Calculated properties

r2SCAN+rVV10 run on one H2O molecule on free-standing graphene with a six-atom hole (one ring) whose 6 rim atoms are replaced by O, in its physisorption well finished: COM distance from the sheet midplane = 1.59 Å, radial distance of the mass center from the surface normal through the defect center = 0.00 Å, angle between the line from the molecule's O to the mean of its H and the normal that points away from the sheet = 178 degrees, Bader charge of the molecule = 0.00 e, d_min(H_mol–O_sheet) = 2.31 Å, longest O-H bond length in the molecule = 0.967 Å
r2SCAN+rVV10 run on single CO molecule on freestanding ML h-BN with one O-substituted nanopore (central N + 3 nearest neighbors removed, 6 edge atoms replaced), at the transition state for passing through finished: COM distance from the sheet midplane = 0.17 Å, radial distance of the mass center from the surface normal through the defect center = 0.01 Å, acute angle between the line from the molecule's O to its C and the sheet's normal = 2 degrees, Bader charge of the molecule = -0.01 e, d_min(C_mol–O_sheet) = 2.70 Å, shortest distance from the molecule's O to the sheet's O = 2.61 Å